* amorphous In-Ga-Zn oxide (In:Ga:Zn = 1:1:2), O atom (bonded to 1 In, 1 Ga and 1 Zn; 3.45 Å from the defect) at interstitial H (charge +1; as a hydroxyl; nearest metals Ga at 2.4 Å, Zn at 2.5 Å, Zn at 2.6 Å, Zn at 2.8 Å and Ga at 2.9 Å): LAK on r²SCAN geometries (remark: such values missed their lab check; a learned potential made the glass) ¹⁷O QCC (C_Q) 4.12 MHz
* gaseous MoH2(OSi(OH)3)Cp: ωB97X-D3(BJ) permanent dipole moment 2.49 D
* V_N near the interfaces of Si3N4 on polar-terminated Al0.25Ga0.75N, 5.3 Å into the amorphous Si3N4 from interface 2, the N face, (000-1), of Al0.25Ga0.75N against Si3N4, at a site bonded to 3 Si: r²SCAN (remark: one site in one model; includes a wider rearrangement of the stack; not converged with the cell's size; the same calculation in HSE06 missed its lab check) +3/+1 CTL relative to the Al0.25Ga0.75N VBM 1.39 eV
* dissociation of adsorbed CH2C into CHC* and H* on Si-terminated NbSi2(10-12): RPBE//rev-vdW-DF2 (remark: not checked against measurements) surface reaction energy ΔE, each adsorbate in its own cell -0.12 eV
* the reaction CH2C* → CHC* + H* on Cu(111): rev-vdW-DF2 (remark: not checked against measurements) surface reaction energy ΔE, each adsorbate in its own cell 0.34 eV
* Cp adsorbed on Si-terminated C54-TiSi2(111): rev-vdW-DF2 (remark: the surface itself rearranges) d(C_ads–Ti_surf), shortest 2.35 Å, max. C-C bond length (adsorbate) 1.43 Å
* NiSi (Pnma, orthorhombic), freestanding 0.77-nm-thick (100)-oriented thin film, 12 atomic layers, both faces Si-terminated and cut 0.87 Å above the next Ni layer, with 5.4 F atoms/nm² adsorbed in an ordered layer on the top face: r²SCAN N(E_F) per atom of the conductor 0.454 states/(eV atom)
* gaseous RuBr(CO)4⁻, singlet, anion of: bromotetracarbonylruthenium: ωB97X-D3(BJ) Hirshfeld charge q(Ru) 0.13 e, Hirshfeld charge q(Br) -0.41 e, lowest carbonyl ligand Hirshfeld charge q(CO) -0.18 e, maximum Hirshfeld partial charge among the CO ligands -0.16 e
* bixbyite In2O3, v_In-Ti_In associate, charge -1, spin 1/2, on the In site with 6 O at a mean 2.18 Å and the In site with 6 O at a mean 2.19 Å, about C1 symmetry, nucleus: Ti with 6 O at 1.82 to 2.22 Å, part of the defect, 5.28 Å from the atom with the most spin: DD-PBE0 on HSE06 geometries (remark: not checked against measurements; this charge is never the stable one) ⁴⁷Ti quadrupolar coupling constant -30.6 MHz
* Cu_3 supported on Ge(100)(2×1)-H, two H per dimer (one on each dimer atom), lowest flat-lying form: r²SCAN+rVV10 (remark: the flat form isn't level) min. d(Cu–Cu), intracluster 2.32 Å, nearest-neighbor distance to a surface H atom 1.63 Å, cluster charge by Bader (QTAIM) partitioning 0.20 e, net spin magnetization of the cluster by Hirshfeld partitioning 0.0 Bohr magnetons, cluster–support adhesion energy, E_adh (gas-phase cluster fixed in the adsorbed geometry as reference, positive for binding) 3.78 eV
* nitrogen at the Σ13 (431)[-111] symmetric tilt boundary of body-centered cubic Mo, one solute atom per 1.01 nm²: PBEsol (remark: only its sign in r2SCAN was checked against measurements) Rice-Wang change in work of separation per solute atom, solute at its most stable site on either fracture surface (negative if embrittling) -0.77 eV
* Σ7 (321)[-111] symmetric tilt grain boundary in fluorite NiSi2: RPBE (remark: not checked against measurements) interfacial work of separation 1.32 J/m^2
* a-InGaO (In:Ga = 1:2), Ga atom (neighbours O at 1.91, 1.92, 1.94, 1.95 and 1.99 Å; nearest metal Ga at 2.92 Å; 2.41 Å from the defect) at interstitial H (charge +1; as a hydroxyl; nearest metals Ga at 2.4 Å, Ga at 2.4 Å, Ga at 2.7 Å, Ga at 2.8 Å and Ga at 3.0 Å): HSE06 on r²SCAN geometries (remark: such values missed their lab check; a learned potential made the glass; includes a lasting rearrangement of the glass) ⁷¹Ga quadrupolar coupling constant C_Q 20.3 MHz, EFG asymmetry parameter η 0.25
* rutile GeO2, point defect Zr_Ge, in its lowest form at each charge: HSE06 (remark: not checked against measurements) P_min (q = 0), lowest principal value of the elastic dipole tensor P_ij (P > 0 for expansion) 11.2 eV, P_2 (q = 0), elastic dipole tensor eigenvalue with P_1 ≤ P_2 ≤ P_3 (positive for expansion) 19.2 eV, elastic dipole tensor, max. principal value (q = 0, > 0 for expansion) 23.1 eV
* InP, point defect Zr_In, charge +1, no free-carrier scattering, 1e20 defects/cm³, 300 K, relaxation-time approximation: HSE06 (partly with r²SCAN force constants) + T-matrix and Boltzmann transport (remark: the same calculation in r2SCAN missed its lab check on dopants that give free carriers; the defect's scattering is probably a little low) upper cutoff frequency for 50% of the cumulative phonon thermal conductivity 1.4 THz, phonon MFP Λ at κ_cum/κ_L = 50% 340 nm
* Sc replacing Al at the Σ3 (112) symmetric tilt boundary about [1-10] in Cu3Au-type Al3Sc, one antisite atom per 1.64 nm²: r²SCAN (remark: not checked against measurements; the host has moments that may be an artifact; the cut leaves faces that lie above the crystal's plain ones) Rice-Wang change in reversible work of separation per antisite atom (negative if embrittling), with no redistribution of the antisite atom after cleavage 1.19 eV, change in the work of separation per area (antisite atom left where the cleavage finds it) 0.12 J/m², free-surface segregation energy from a substitutional site in bulk Al3Sc (negative if bound) (antisite atom left where the cleavage finds it) -0.70 eV